According to DFT (r2SCAN), a N_i center in monoclinic HfO2 (space group P21/c) (total spin moment of 1 μB in the +2 charge state and 0 μB in the +1 charge state) (remark: other motions may carry the capture; from an extrapolated curve; such barriers missed their lab check, and real ones can be far lower) has a Marcus capture barrier (electron capture at charge +2) of 0.33 eV. At the DD-r2SCAN level, S_Si–Ni_i in c-Si (total magnetic moment 1 μB for q = +1 and 0 μB for q = 0, metastable configuration at q = +1) (remark: it has rearranged away from the named sites; such barriers missed their lab check, and real ones can be far lower) shows a Marcus capture barrier (electron capture at charge +1) of 0.30 eV and a Marcus capture barrier (hole capture at charge 0) of 0.09 eV.